First-principles data

subsurface interstitial Cl under the Al/Ir-terminated IrAl(110) surface, 2.0 Cl atoms/nm², most stable site 2.15 to 4.3 Å deep
functional: rev-vdW-DF2
remark: a whole plane shifted sideways, so it may depend on the slab's size
largest displacement of a host atom: 0.78 Å
strain energy of the host lattice: 4.91 eV

O* on Al/Co-terminated CoAl(110), 1.5 O/nm², most stable site
functional: rev-vdW-DF2
largest displacement of a host atom: 0.10 Å
strain energy of the host lattice: 0.10 eV

subsurface interstitial F under the Si-terminated tetragonal WSi2(112) surface, 1.2 F atoms/nm², most stable site up to 2.15 Å deep
functional: rev-vdW-DF2
largest displacement of a host atom: 1.19 Å
strain energy of the host lattice: 1.72 eV

atomic Cl on the Pd(100) surface, 1.6 Cl atoms/nm², most stable site
functional: rev-vdW-DF2
largest displacement of a host atom: 0.07 Å
strain energy of the host lattice: 0.07 eV

H absorbed interstitially just beneath the Al₃Sc(111) surface with Al/Sc termination, weakest-bound of 9 H_ads per cell (10.3 nm⁻²) taken to its lowest-energy H_sub site ≤ 2.15 Å deep, the rest remaining H_ads
functional: rev-vdW-DF2
largest displacement of a host atom (in the cell, from all its H atoms together): 0.22 Å
strain energy of the host lattice (in the cell, from all its H atoms together): 0.39 eV

subsurface O interstitial in Cu(111), O coverage of 2.0 atoms/nm², most favorable site at most 2.15 Å beneath the surface
functional: rev-vdW-DF2
largest displacement of a host atom: 0.28 Å
strain energy of the host lattice: 0.86 eV

atomic P adsorbate on the Al(111) slab, 2.0 P/nm², most stable site
functional: rev-vdW-DF2
largest displacement of a host atom: 0.13 Å
strain energy of the host lattice: 0.13 eV

interstitial O in the subsurface of Si-terminated IrSi(011), axes b < a < c, the most weakly bound atom of an adsorbed layer of 5.1 O atoms/nm² (4 per cell), with the others left on the surface, most stable site 2.15 to 4.3 Å deep
functional: rev-vdW-DF2
remark: the layer reconstructs the surface, and other reconstructions may be lower; a whole plane shifted sideways, so it may depend on the slab's size; metastable, as a structure with another adatom moved lies lower
largest displacement of a host atom (in the cell, from all its O atoms together): 1.65 Å
strain energy of the host lattice (in the cell, from all its O atoms together): 4.69 eV

interstitial fluorine just below the silicon-terminated (111) surface of C54-phase TiSi₂, axes a < b < c, the most weakly bound atom of an adsorbed layer of 4.4 F atoms/nm² (3 per cell), with the others left on the surface, most stable site 2.15 to 4.3 Å deep
functional: rev-vdW-DF2
remark: the clean surface is partly reconstructed
largest displacement of a host atom (in the cell, from all its F atoms together): 0.54 Å
strain energy of the host lattice (in the cell, from all its F atoms together): 1.98 eV

the transition state for diffusion of O into the Ru(0001) surface, 1.7 O atoms/nm², between its most stable site up to 2.15 Å deep and that 2.15 to 4.3 Å deep
functional: rev-vdW-DF2
largest displacement of a host atom: 0.34 Å
strain energy of the host lattice: 2.82 eV

subsurface C interstitial in Ta(110), C coverage of 1.6 atoms/nm², most favorable site at most 2.15 Å beneath the surface
functional: rev-vdW-DF2
largest displacement of a host atom: 0.62 Å
strain energy of the host lattice: 1.15 eV

the transition state for diffusion of O into the Si-terminated TaSi2(10-12) surface, the most weakly bound atom of an adsorbed layer of 4.9 O atoms/nm² (5 per cell), with the others left on the surface, between its most stable site up to 2.15 Å deep and that 2.15 to 4.3 Å deep
functional: rev-vdW-DF2
largest displacement of a host atom (in the cell, from all its O atoms together): 0.95 Å
strain energy of the host lattice (in the cell, from all its O atoms together): 4.25 eV

TS geometry for migration of atomic nitrogen into Rh(111), the most weakly bound atom of an adsorbed layer of 5.3 N atoms/nm² (3 per cell), with the others left on the surface, between its most stable site up to 2.15 Å deep and that 2.15 to 4.3 Å deep
functional: rev-vdW-DF2
largest displacement of a host atom (in the cell, from all its N atoms together): 0.26 Å
strain energy of the host lattice (in the cell, from all its N atoms together): 1.88 eV

interstitial C in the subsurface of Si-terminated PtSi(011), axes b < a < c, 1.3 C atoms/nm², most stable site 2.37 to 4.73 Å deep
functional: rev-vdW-DF2
largest displacement of a host atom: 0.98 Å
strain energy of the host lattice: 2.21 eV

subsurface interstitial F under the Al/Ni-terminated NiAl(110) surface, 1.4 F atoms/nm², most stable site up to 2.15 Å deep
functional: rev-vdW-DF2
largest displacement of a host atom: 0.59 Å
strain energy of the host lattice: 1.51 eV

the transition state for diffusion of N into the Ir(100) surface, 1.7 N atoms/nm², between its most stable site up to 2.15 Å deep and that 2.15 to 4.3 Å deep
functional: rev-vdW-DF2
remark: the real surface reconstructs, unlike this one; the saddle leads to a state with a displaced host atom
largest displacement of a host atom: 1.81 Å
strain energy of the host lattice: 3.37 eV